Simulation summary

| formula | symmetry | system | method | remark | result |
|---|---|---|---|---|---|
| Al2MgSe4 | - | Cd incorporated on the Al sublattice (Cd_Al) in a sheet, 1 of 8 replaced | LDA | doubtful | M_tot per cell 0.000 Bohr magnetons; largest on-site spin moment 0.000 Bohr magnetons |
| YScO3 (yttrium scandate) | Pnma | Nb incorporated on the Y sublattice (Nb_Y), 12.5% Nb substitution | PBEsol | - | M_tot per cell 2 Bohr magnetons; largest on-site spin moment 1.010 Bohr magnetons |
| Zn3Cd2MgO6 | Pm | neutral Cd vacancy (V_Cd) (site 2 of 2), supercell of 24 atoms | PBEsol | - | M_tot per cell 1.967 Bohr magnetons; largest on-site spin moment 0.416 Bohr magnetons |
| monoclinic indium germanate | - | Cd incorporated on the Ge sublattice (Cd_Ge), 1 of 6 replaced | OFR2 | - | M_tot per cell 2 Bohr magnetons; largest on-site spin moment 0.574 Bohr magnetons |
| CdCN2 (cadmium cyanamide) | R-3m | vanadium incorporated on the Cd sublattice, 12.5% V substitution | r2SCAN | - | M_tot per cell 3 Bohr magnetons; largest on-site spin moment 2.425 Bohr magnetons |
| CrW2S4Se2 | P3m1 | neutral S vacancy (V_S) (site 3 of 4), supercell of 36 atoms | LDA | - | M_tot per cell 0.000 Bohr magnetons; largest on-site spin moment 0.000 Bohr magnetons |
| SnMnLi2Se4 | I-4 | Ag incorporated on the Mn sublattice (Ag_Mn), 1 of 4 replaced | CAM-B3LYP | doubtful: the k-mesh, or the interpolation on it, may be too coarse | M_tot per cell 4 Bohr magnetons |
| cooperite (platinum(II) sulfide) | - | Ge incorporated on the S sublattice (Ge_S), 1 of 16 replaced | WC | doubtful: the moment doesn't fit the electron count, so bands are partly filled on this k-mesh | M_tot per cell 0.832 Bohr magnetons; largest on-site spin moment 0.059 Bohr magnetons |